DFT results

We ran DFT-PBE on MoMnCa2Sb4 in #115 (P = 6 GPa) (remark: doubtful) and found that its atomic volume is 22.7 Å^3/atom.

We ran DFT-PBE on TaTiSr2O6 in #123 and found that its atomic volume is 12.9 Å^3/atom.

We ran PET-OMAD-S (machine-learned potential) on TiBa3O5 in #140 (P = 4 GPa) and found that its atomic volume is 16.4 Å^3/atom.

When Pb2LaNaO6 in #123 is calculated with MACE-MPA-0 (machine-learned potential), the atomic volume is 15.3 Å^3/atom.

We ran DFT-PBEsol on NbSiC2 in P3m1 (+1% biaxial strain in the (0001) plane) and found that its atomic volume is 12.3 Å^3/atom.

We ran DFT-PBEsol on Al3Co2Sm in #191 ((0001) plane strained biaxially by +1.5%) and found that its atomic volume is 16.0 Å^3/atom.

When MoZrS4 in #187 (uniaxial [0001] strain of +1.6%) is calculated with PBE+D3(BJ), the atomic volume is 19.6 Å^3/atom.

We ran GFN1-xTB (tight binding) on AlB5N6 in #157 and found that its atomic volume is 6.7 Å^3/atom.